Compound & Symmetry & Case & Theory & Result \\
\hline
Li₂AuGa & F-43m & - & r2SCAN+D3(BJ) & density of states within about 0.2 eV of the Fermi energy 0.283 states/eV per atom; average Fermi velocity 10.81 10⁵ m/s \\
In4AlPAs4 & Cm & - & PBE & atomic volume 27.8 Å3/atom \\
HfTi₂NbSi₈ & Pm & neutral vacant silicon site (Va_Si) (site 7 of 8), calculated in a cell of 24 atoms & PBEsol & density of states within about 0.4 eV of the Fermi energy 0.318 states/eV per atom \\
NaSnP & P63mc & neutral P interstitial, 24-atom cell, from the pure elements & r2SCAN & energy of formation 1.67 eV \\